When CrTiAsO6 (space group P-31c) is calculated with r²SCAN+U, the mean on site force constant (Cr) is 268 N/m, the mean on site force constant (Ti) is 365 N/m, the mean on site force constant (As) is 527 N/m and the mean on site force constant (O) is 256 N/m.

When Li4Be3(PO4)3Br (space group P-43n) is calculated with r2SCAN, the mean on site force constant (Li) is 62 N/m, the mean on site force constant (Be) is 268 N/m, the mean on site force constant (P) is 1073 N/m, the mean on site force constant (O) is 388 N/m and the mean on site force constant (Br) is 44 N/m.

We ran r2SCAN on TiGeO4 (space group I-4m2) and found that its mean on site force constant (Ti) is 412 N/m, its mean on site force constant (Ge) is 392 N/m and its mean on site force constant (O) is 258 N/m.

When MgHgSn2P4 (space group I-4) is calculated with r²SCAN+rVV10, the mean on site force constant (Mg) is 106 N/m, the mean on site force constant (Hg) is 73 N/m, the mean on site force constant (Sn) is 185 N/m and the mean on site force constant (P) is 159 N/m.

We ran r²SCAN+rVV10 on lithium tartrate (C4H4Li2O6) (space group C2221) and found that its mean on site force constant (Li) is 85 N/m, its mean on site force constant (H) is 232 N/m, its mean on site force constant (C) is 824 N/m and its mean on site force constant (O) is 449 N/m.

We ran r2SCAN on Y2ZrS5 (space group Pnma) and found that its mean on site force constant (Y) is 114 N/m, its mean on site force constant (Zr) is 197 N/m and its mean on site force constant (S) is 123 N/m.

When NiPS3 (space group C2/m) is calculated with r²SCAN+rVV10, the mean on site force constant (Ni) is 95 N/m, the mean on site force constant (P) is 376 N/m and the mean on site force constant (S) is 160 N/m.

We ran r²SCAN+rVV10 on HfNBr (space group Pmmn) and found that its mean on site force constant (Hf) is 320 N/m, its mean on site force constant (N) is 281 N/m and its mean on site force constant (Br) is 79 N/m.

When CaFe2O4-type strontium yttrium oxide is calculated with r2SCAN, the mean on site force constant (Sr) is 115 N/m, the mean on site force constant (Y) is 245 N/m and the mean on site force constant (O) is 142 N/m.

When Ba3As2P (space group P-62m) is calculated with r²SCAN+rVV10, the mean on site force constant (Ba) is 69 N/m, the mean on site force constant (As) is 80 N/m and the mean on site force constant (P) is 93 N/m.

We ran r2SCAN on B20 RhSn and found that its mean on site force constant (Rh) is 124 N/m and its mean on site force constant (Sn) is 159 N/m.

We ran r2SCAN on Ta12O29 (space group C2/m) and found that its mean on site force constant (Ta) is 529 N/m and its mean on site force constant (O) is 237 N/m.